DFT results

When PbGeS2 (space group No. 14) is calculated with HSE, the computed electronic band gap is 1.93 eV.
We ran HSE on Zn2SbI (space group No. 122) and found that its computed electronic band gap is 2.01 eV.
When Al2WO6 (space group No. 162) is calculated with DD-r2SCANH with spin-orbit coupling, the computed electronic band gap is 4.37 eV.
We ran r2SCANh on Pb4La4Ti7O24 (space group No. 146) and found that its computed electronic band gap is 3.44 eV.
We ran r²SCAN on Mg5CdS6 (space group No. 12) and found that its computed electronic band gap is 2.65 eV.
When LiAlO2 (space group No. 122) is calculated with DD-r2SCANH, the computed electronic band gap is 9.27 eV.
We ran r²SCAN on Tl3VO4 (space group No. 44) and found that its computed electronic band gap is 2.81 eV.
When CaZn2Ti2Ta2O12 (space group No. 2) is calculated with HSE, the computed electronic band gap is 4.94 eV.